Calculated properties

the gas-phase dissociative electron attachment e⁻ + TaCl(OMe) → Ta(OMe)⁻ + Cl by r2SCAN-D4//ωB97X-D3(BJ) (remark: not checked against measurements; a ground state's spin is unsure) -> thermochemical threshold at 0 K 5.17 eV
gas-phase dissociative ionization e⁻ + AlMe2Cl → AlMeCl + CH3⁺ + 2 e⁻ by ωB97M-V//ωB97X-D3(BJ) (remark: not checked against measurements) -> thermochemical threshold at 0 K 13.37 eV